monoclinic Ga2O3, (Li_Ga–C_O) defect complex, +2 charge state, on O (CN 3, O–Ga bonds 1.84 to 1.94 Å), O (CN 4, O–Ga bonds 1.87 to 2.07 Å) and Ga (CN 6, Ga–O bonds 1.94 to 2.08 Å) sites
functional: r2SCAN meta-GGA
remark: such values missed their lab check, which had only other elements
initial-state Ga 2p binding-energy shift from the perfect crystal (one atom 3.7 Å from the defect's centre, the higher in value of 2 sorts there): 0.98 eV